DFT results

r2SCAN+rVV10 predicts that cupric thiocyanate (P$\bar{1}$) has an incompressibility of 23 GPa.